DFT results

r2SCAN meta-GGA run on Zr2CuIn [P4/mmm] finished: ε′(633 nm) = -1.6, dielectric loss factor ε″ at 633 nm wavelength = 14
r2SCAN meta-GGA run on Ba2Pd6AlSn [C2/m] finished: imaginary part of the interband dielectric function at 3 eV = 9.3, imaginary part of the interband dielectric function at 5 eV = 4.0
r2SCAN meta-GGA run on YCo2Sb2 [I4/mmm] finished: Drude plasma frequency = 4.01 eV, Fermi velocity v_F (rms) = 5.72 ×10⁵ m/s, product of electrical resistivity ρ and carrier mean free path λ = 18.3 ×10⁻¹⁶ Ω m², lowest plasma frequency ω_p = 3.65 eV, ħω_p (max) = 4.65 eV, best-axis ρλ = 13.3 ×10⁻¹⁶ Ω m²
r2SCAN meta-GGA run on Y3Zr3NbN8 [R-3m] finished: EFG tensor eigenvalue V_zz for Y = -4.89 ×10²¹ V/m², EFG asymmetry parameter η at the Y site = 0.53, EFG tensor eigenvalue V_zz for Zr = 2.10 ×10²¹ V/m², EFG asymmetry parameter η at the Zr site = 0.64, magnitude of C_Q(Zr) = 8.95 MHz, highest Zr NQR frequency = 2.51 MHz
r2SCAN meta-GGA run on Y5Al2Bi [I4/mcm] finished: Bi 6p orbital occupancy per atom = 3.8, barycentre of the filled part of the Bi 6p band referenced to the Fermi energy = -3.11 eV
r2SCAN meta-GGA run on Ce2Co15Al2 [R-3m] (remark: metallic, and in good metals electrons carry most of the heat) finished: K/μ = 2.97, longitudinal speed of sound = 5.21 km/s, transverse speed of sound = 2.51 km/s, average elastic wave velocity v_m = 2.82 km/s, Debye characteristic temperature = 357 K, lower limit of lattice thermal conductivity = 1.0 W/mK
r2SCAN meta-GGA run on VNiIrGa [I-4m2] finished: theoretical band-gap energy (incl. SOC) = 0.00 eV
r2SCAN+rVV10 run on CsRb2K2P4 [C2/m] finished: effective mass of electrons at an angle of 3° to the crystallographic c axis = 0.37 m_e, electron effective mass along b = 2.8 m_e, electron effective mass at 3° from the normal to the bc plane = 3.2 m_e